DFT results

Crystal; Space group; Case; Theory; d(P–Ga) for the 3 closest Ga neighboring P or its starting site [Å]; P–Ga stretching force constant for the 3 nearest Ga atoms among the neighbors of P and of its initial site [eV/Å²]
beta-Ga2O3; C2/m; P on O's site, threefold (two tetrahedral Ga neighbors) O site, charge -1, P relaxed off the site; DFT-PBEsol; 2.18; 13.5